Task: estimate the MS2 result for PdIrO$_{4}$ (Cmmm) (biaxially strained by +2.25% in the (001) plane, cell otherwise fixed).
Answer: density of states within about 0.2 eV of the Fermi level 0.348 states/eV per atom, spin polarisation near the Fermi level -2.73 % and largest spin moment on one atom 0.607 μB

Q: What does hybrid DFT (HSE06) give for Pb2CdSnSe4 (R3m) (-0.8% uniaxial strain along [0001])?
A: The lattice constant a is 4.270 Å, the lattice constant c is 41.21 Å, the density is 7.361 g/cm³, the mean distance to the nearest neighbour is 2.977 Å, the shortest distance from Sn to its first shell of neighbours is 3.003 Å and the longest distance from Sn to its first shell of neighbours is 3.005 Å.

Task: estimate the DFT (r2SCAN) result for TaLiNa$_{2}$S$_{4}$ (P-42m) (-1% [100] uniaxial strain).
Answer: lowest optical phonon at the zone centre (negative if imaginary) 40.62 cm⁻¹

Task: estimate the hybrid DFT (HSE06) result for Al$_{4}$CuMo (R-3m).
Answer: theoretical band gap 0.0 eV

Q: What does hybrid DFT (HSE06) give for GaRh$_{2}$Mg (Fm-3m)?
A: The volume is 14 Å³/atom.

Q: What does DFT-PBEsol give for ZnBaBO$_{3}$F (P-6) (+2% equibiaxial strain in (11-20))?
A: The lowest optical phonon at the zone centre (negative if imaginary) is 101.0 cm⁻¹, the mean electronic relative permittivity is 3.101 and the long-wavelength refractive index (mean over directions) is 1.761.

Task: estimate the DD-RSH-CAM result for AuCs$_{4}$HCl$_{2}$ (P2/m).
Answer: theoretical band gap 4.9 eV

Q: What does DFT-PBEsol give for Mo$_{2}$W$_{2}$Ta (I4/mmm)?
A: The volume is 16 Å³/atom.

Q: What does MACE-MPA-0 (machine-learned potential) give for NiTaAs (P-62m)?
A: The bulk modulus is 199 GPa.

Q: What does PET-OMAD-S+D3(BJ) (machine-learned potential) give for Ga5Al2NAs6 (R3m)?
A: The bulk modulus is 77 GPa.

Task: estimate the DFT-PBEsol result for Hf3CN2 (P-3m1).
Answer: volume 12 Å³/atom

Task: estimate the AM05+SOC result for Cu$_{3}$PSe$_{4}$ (copper selenophosphate) (P-43m) (remark: doubtful: it includes the strain energy of another functional's geometry).
Answer: energy of formation -0.1 eV/atom

Q: What does hybrid DFT (HSE06) give for Mg$_{3}$HgS$_{3}$Se (R3m) (remark: without LO-TO splitting)?
A: The top optical phonon is 388 cm-1.

Q: What does DFT-PBEsol give for In2GaAlP4 (Pmm2)?
A: The energy of formation is -0.3 eV/atom.

Q: What does DFT (LDA) give for Sr$_{3}$N$_{2}$ (tristrontium dinitride) (P-3m1)?
A: The volume is 23 Å³/atom.

Q: What does DFT (r2SCAN) give for Pb3Sn2ZnTe6 (C2/m)?
A: The lowest optical phonon at the zone centre (negative if imaginary) is -75.01 cm⁻¹.